First-principles data

* CrB-type calcium monosilicide, compare: elements: LDA calculated Kohn–Sham gap in the local-density approximation (LDA) 0.00 eV
* V₃CAs (space group Cmcm), compare: mixture: LDA calculated Kohn–Sham gap in the local-density approximation (LDA) 0.00 eV
* Ni3CdZn2 (space group P4/mmm), compare: mixture: LDA calculated Kohn–Sham gap in the local-density approximation (LDA) 0.00 eV
* Zr₃Hf (space group Pm3̄m), compare: mixture: LDA calculated Kohn–Sham gap in the local-density approximation (LDA) 0.00 eV